Computed values

rVV10 predicts that neutral antisite Ge on the Pt sublattice in half-Heusler PtTiGe (24-atom supercell, referenced to the pure elements) has a formation enthalpy of 4.7 eV. SCAN gives a neutral interstitial F atom in ordered Hf$_{0.75}$Ti$_{0.25}$O$_2$ (I$\bar{4}$2m, No. 121) (24-atom supercell, referenced to the pure elements) (remark: doubtful: it includes the strain energy of another functional's geometry) a formation enthalpy of 0.5 eV. PET-OMAD-S (machine-learned potential) predicts that neutral antisite S on the Se sublattice in ordered CdS$_{0.25}$Se$_{0.25}$Te$_{0.5}$ (R3m, No. 160) (32-atom supercell, referenced to the pure elements) has a formation enthalpy of 0.0 eV. PW91 gives a neutral In vacancy (next to 4 P) in In$_3$P$_2$As (I$\bar{4}$m2, No. 119) (30-atom supercell, referenced to the pure elements) (remark: doubtful: it includes the strain energy of another functional's geometry) a formation enthalpy of 3.7 eV. r2SCAN gives neutral antisite Al on the As sublattice in ordered In$_{0.5}$Al$_{0.5}$As$_{0.5}$P$_{0.5}$ (Pmm2, No. 25) (32-atom supercell, referenced to the pure elements) (remark: doubtful: it includes the strain energy of another functional's geometry) a formation enthalpy of 3.5 eV. TPSS gives a neutral N vacancy (next to 2 Hf and 4 Zr) in HfZr3N4 (P-1) (32-atom cell, from the pure elements) (remark: doubtful: it includes the strain energy of another functional's geometry) a formation enthalpy of 3.4 eV. MACE-MPA-0 (machine-learned potential) predicts that a neutral Ge vacancy (site 3 of 4) in Ge$_2$Si$_5$ (Cm, No. 8) (supercell of 42 atoms, under germanium-rich conditions) has a formation enthalpy of 2.4 eV. r2SCAN predicts that a neutral Al vacancy (site 2 of 2) in C14 zirconium dialuminide (P6$_3$/mmc, No. 194) (supercell of 36 atoms, under aluminum-rich conditions) has a formation enthalpy of 2.3 eV. MACE-MPA-0 (machine-learned potential) gives a neutral interstitial Li atom in TiZrHfGeO$_8$ (I$\bar{4}$, No. 82) (24-atom supercell, referenced to the pure elements) a formation enthalpy of -0.5 eV. PBE predicts that a neutral O vacancy in SnZrBa$_2$O$_6$ (Fm$\bar{3}$m, No. 225) (40-atom supercell, referenced to the pure elements) has a formation enthalpy of 4.4 eV. PBEsol predicts that a neutral Ru vacancy in laurite (ruthenium disulfide) (supercell of 24 atoms, under ruthenium-rich conditions) has a formation enthalpy of 3.7 eV. PBEsol predicts that a neutral interstitial H atom in ordered Ga$_{0.75}$Al$_{0.25}$N (Cm, No. 8) (32-atom supercell, referenced to the pure elements) has a formation enthalpy of 2.9 eV.